First-principles data

hydroxyl-covered monoclinic HfO2(001) with a bridging OH density of 7.6 × 10¹⁴ cm⁻², surface Hf atom (bonded to 6 O, and to F of the adsorbate; 1.0 Å below the adsorbate-free surface's top heavy atom; Hf-O 2.06 to 2.27 Å, Hf-adsorbate F 1.99 Å; one of 2 alike) beside reacted NF3 (split into NO (with O from the slab, on O) and 3 × F (on Hf)), coverage 0.95 × 10¹⁴ cm⁻²
functional: HSE06 ΔSCF on r2SCAN+rVV10 geometries
remark: its lab check passed, but had no case like this; its calibration, in a metal, may not carry over; other products may be lower; less sure for a transition metal in a compound
E_B(Hf 4f7/2) (adsorbate-free surface E_vac = 0, calibrated to one experimental line): 21.91 eV